Computed values

Formula, Space group, Case, Theory, Remark, Result
Hf3S4Te2, #156, "neutral vacancy on the Hf sublattice (V_{Hf}) (site 2 of 3), supercell size: 36 atoms, reference: pure elements", rVV10, "doubtful: the cell, or its vacuum, may be too small for this result", ΔE_f 7.14 eV
cadmium mercury sulfide (CdHg2S3), #9, "(010) surface, thickness t = 6.2 Å", DFT-HSE06, -, theoretical minimum direct band gap 1.935 eV
Mg2CuAs2O8 (001) surface, #2, thickness t = 18.6 Å, DFT-HSE06, -, ⟨d_NN⟩ 1.742 Å; film thickness (nucleus to nucleus) 17.09 Å; shortest interatomic distance 1.654 Å
D022 tantalum trialuminide, -, "Zr substituting for Ta (Zr_{Ta}), 20% Zr substitution", DFT-r2SCAN, -, DOS within ~0.4 eV of E_F 0.207 states/eV per atom
Zn2AlNO2 (100) surface, #36, thickness t = 9.5 Å, DFT-HSE06, -, ⟨d_NN⟩ 1.855 Å; film thickness (nucleus to nucleus) 7.630 Å; shortest interatomic distance 1.783 Å
magnesium lead selenide (MgPb2Se3), #164, "(10-10) surface, thickness t = 10.8 Å", WC, -, ionization potential (IP) 4.39 eV
Hf-Au-Ag compound HfAuAg, #129, "Ga substituting for Au (Ga_{Au}), 1/8 substitution", MS-B86bl, doubtful: it includes the strain energy of another functional's geometry, energy of substitution 0.61 eV
MgZn4Te5, I-4m2, "Cd substituting for Zn (site 1 of 2), 1 in 12", DFT-PBEsol, -, theoretical maximum bandgap in the neighbourhood of the Fermi energy 1.316 eV; theoretical HOMO-LUMO gap 1.316 eV
Sc4AsS3, #139, "neutral vacancy on the Sc sublattice (V_{Sc}) (next to 1 As and 5 S), supercell size: 32 atoms, reference: pure elements", PET-MAD-S 1.6 (machine-learned potential), -, ΔE_f 1.59 eV
Ag2GeS3 (010) surface, #44, thickness t = 11.6 Å, DFT-HSE06, -, specific surface energy 0.17 J m⁻²
lanthanum cobalt silicide (La2CoSi), #160, -, DFT-HSE06, -, theoretical E_g 0.00 eV
tantalum manganese boride (TaMnB4), #191, "neutral B-on-Mn antisite (B_{Mn}), periodic cell with 48 atoms", r2SCAN+rVV10, doubtful, total spin magnetic moment of the cell 1.378 Bohr magnetons
Ca-Cu compound CaCu12, #12, "neutral vacancy on the Cu sublattice (V_{Cu}) (site 1 of 3), periodic cell with 26 atoms", DFT-r2SCAN, -, DOS within ~0.4 eV of E_F 0.302 states/eV per atom
In2S2Se, -, "neutral vacancy on the Se sublattice (V_{Se}) in a sheet, periodic cell with 35 atoms", DFT-PBEsol, -, work function 5.28 eV
scandium hafnium manganese telluride (Sc3Hf3MnTe2), #189, -, DFT-HSE06, -, magnetic moment per atom 0.29 μB per atom
magnesium platinum oxide (MgPt3O8), #166, -, r2SCAN+D3(BJ), -, theoretical E_g 0.00 eV